First-principles data

Q: What does DFT (LDA) give for Cu [Fm-3m] (+2% uniaxial strain along [110], other dimensions held)?
A: The density of states within about 0.2 eV of the Fermi level is 0.280 states/eV per atom, the mean Fermi velocity is 11.50 10⁵ m/s, the Drude plasma energy (mean over directions) is 9.397 eV, the resistivity times mean free path, ρλ (mean over directions) is 6.444 10⁻¹⁶ Ω m², the energy relative to the unstrained cell is 4.064 meV/atom and the uniaxial stress, positive in tension is 5.853 GPa.
Measurements on unstrained Cu (Fm-3m) find a plasma energy of 8.7 eV (Drude fit with constant interband permittivity).

Task: estimate the hybrid DFT (HSE06) result for Cd1 N2 Si1 [#122] (15 GPa).
Answer: calculated smallest direct gap 4.083 eV

Q: What does AM05 give for infinite-layer SrCuO2 [P4/mmm] (remark: doubtful)?
A: The Drude plasma energy (along c) is 0.400 eV.

Q: What does PBEsol+SOC give for Ti3Si [Pm-3n]?
A: The density of states within about 0.2 eV of the Fermi level is 1.468 states/eV per atom.

Q: What does hybrid DFT (HSE06) give for P1 S1 Sc2 [#123]?
A: The calculated band gap is 0.00 eV.

Task: estimate the DFT (r2SCAN) result for the W-Fe compound W3Fe [#166].
Answer: net magnetic moment 0.00 μB/atom

Q: What does DFT-PBEsol give for Hg3CdSe2Te2 [R3m]?
A: The formation energy is -0.24 eV/atom.

Q: What does DFT (r2SCAN) give for mercury antimonide (HgSb2) [#164]?
A: The volume is 29.8 Å³/atom.

Q: What does DD-r²SCANH give for ordered Cs2Si0.5Ge0.5S3 [#8] (2 GPa)?
A: The calculated smallest direct gap is 4.945 eV.

Task: estimate the r²SCAN+rVV10 result for As1 Cd1 K4 P1 [#160].
Answer: energy of mixing from K4CdAs2 and K4CdP2 in the R-3m structure 0.893 meV/atom

Q: What does rSCAN give for ordered AlP0.5As0.25Sb0.25 [#38] (under biaxial strain of +0.75% in the (001) plane)?
A: The energy relative to the unstrained cell is 0.935 meV/atom and the mean in-plane stress, positive in tension is 0.881 GPa.

Task: estimate the DFT-PBEsol result for Pb1 Se2 Te2 Zn3 [#35].
Answer: bulk modulus 40 GPa